Calculated properties

With MS2, we obtain for tungsten boride (WB4) (P63/mmc, #194) an isotropic shear modulus of 163 GPa, an isotropic Young's modulus of 416 GPa, an isotropic Poisson's ratio of 0.277, an elastic constant C11 of 579 GPa, an elastic constant C12 of 140 GPa and an elastic constant C13 of 99.9 GPa.